Compound & Space group & System & Functional & Remark & Result \\
\hline
RhSi & Pnma & S migration by the interstitial mechanism, on the way S takes a site of Si and pushes that atom out & DFT (r2SCAN) & not checked against measurements & 3D migration energy barrier E$_{m}$ without zero-point correction 1.50 eV; ZPE-corrected migration barrier for 3D diffusion 1.46 eV \\
Ta$_{5}$N$_{6}$ & P6$_{3}$/mcm & oxygen interstitial migration & RPBE on rescaled r2SCAN geometries & not checked against measurements; the real crystal is probably full of vacancies, unlike this ideal one; a lower path may have been missed & 3D migration energy barrier E$_{m}$ without zero-point correction 2.27 eV; activation energy for three-dimensional migration including r2SCAN zero-point energy 2.26 eV \\
wolfram & Pm$\bar{3}$n & phosphorus interstitial migration & DFT (r2SCAN) & not checked against measurements & 3D migration energy barrier E$_{m}$ without zero-point correction 0.44 eV; ZPE-corrected migration barrier for 3D diffusion 0.41 eV \\